At the r²SCAN+rVV10 level, TaNi2Te3 (P21/m) shows a formation energy of -0.38 eV per atom. According to BEEF-vdW, the (010) surface of Au2Al (Cmc21) (13.3 Å film) (remark: doubtful: it includes the strain energy of another functional's geometry) has a surface energy of 1.04 J/m². At the BLYP level, double perovskite Sr2InReO6 (010) (11.5-Å-thick slab) (remark: doubtful: the gap is so narrow that the bands may be crossed or inverted) shows a theoretical band gap of 0.02 eV. According to hybrid DFT (HSE06), MgLa3Al2 (P4/mmm) has a density of states within about 0.2 eV of the Fermi level of 0.578 states/eV per atom. At the r²SCAN+SOC level, YWN3 (010) (C2/m) (7.1-Å-thick slab) shows an ionization energy of 4.82 eV. At the hybrid DFT (HSE06) level, a neutral vacant Te site (site 2 of 4) in GST-427 (R-3m) (52-atom supercell) shows a theoretical gap between filled and empty levels of 0.124 eV. At the hybrid DFT (HSE06) level, SrLaCuTe3 (010) (P21/m) (6.6-Å-thick slab) shows an electron affinity of 3.27 eV. According to DFT (r2SCAN), a neutral Fe vacancy in Cr2FeGaN (P4/mmm) (30-atom cell) has a mean outward shift of the defect site's first shell of neighbours of 0.020 Å. According to DFT (PBEsol), Rh4Co (I4/mmm) has a magnetic moment of 0.37 μB per atom. According to DFT (r2SCAN), a neutral B vacancy in La2Ir5B4 (Fmmm) (33-atom cell) has a mean outward shift of the defect site's first shell of neighbours of 0.042 Å and a largest shift of a host atom of 0.122 Å. According to r²SCAN+D3(BJ), Sn2PtS6 (R-3) has a hole mass (harmonic mean over directions) of 0.674 m_e. At the DFT (PBEsol) level, Pd substituting for Co in TiCoNiZn (F-43m) (1 in 8) shows a density of states within about 0.4 eV of the Fermi level of 0.775 states/eV per atom and a spin polarisation near the Fermi level of 1.69 %. According to hybrid DFT (HSE06), a neutral vacant Co site in Co3AuSb12 (R-3) (32 atoms per supercell, pure elements as reference) (remark: doubtful: it includes the strain energy of another functional's geometry) has a formation energy of 1.42 eV. According to BEEF-vdW, SrCa2Mg2Ga2 (11-20) (R-3m) (7.3-Å-thick slab) (remark: doubtful: it includes the strain energy of another functional's geometry) has a surface energy of 0.68 J/m². According to TASK, a Pb dopant on a Sn site in RaB2SnO6 (R-3) (substitution level 1/7) has a theoretical widest gap near the Fermi level of 3.845 eV and a theoretical gap between filled and empty levels of 3.845 eV. According to DFT (LDA), Pb6S5Te (P2/m) has a volume of 25.7 Å³ per atom. According to DFT (r2SCAN), Cd substituting for Cu (next to 3 Ag, 3 Co and 6 Cu) in CoAg2Cu (P3m1) (8.33% Cd) has a largest spin moment on one atom of 2.077 μB. At the revTPSS level, a Ge dopant on a Cr site in A15 trichromium silicide (substitution level 1/24) shows a density of states within about 0.4 eV of the Fermi level of 0.721 states/eV per atom. According to DFT (r2SCAN), neutral Pt on the Ge site (site 3 of 3) in Pd4PtNiGe3 (P1) (27-atom supercell) has a mean outward shift of the defect site's first shell of neighbours of 0.105 Å and a largest shift of a host atom of 0.603 Å. At the DFT (r2SCAN) level, LaGaSbBi (C2221) shows a lattice constant a of 4.453 Å, a lattice constant b of 23.39 Å, a lattice constant c of 4.467 Å, a density of 7.701 g/cm³, a mean distance to the nearest neighbour of 2.970 Å and a shortest distance between two atoms of 2.604 Å. According to r²SCAN+D3(BJ), a neutral Ir-on-Al antisite in Y3IrAl3SnGe (P3) (27-atom cell) has a density of states within about 0.4 eV of the Fermi level of 0.313 states/eV per atom. At the DFT (LDA) level, the (100) surface of SrSeO3 (Pnma) (18.7 Å film) shows an electron affinity of 2.10 eV. At the SOGGA level, a neutral Ru interstitial in La8RuIrPt2 (P2/m) (24-atom cell) shows a density of states within about 0.4 eV of the Fermi level of 0.885 states/eV per atom. According to PET-OMAD-S (machine-learned potential), In4SeS (C2/m) has a formation energy of -0.30 eV per atom.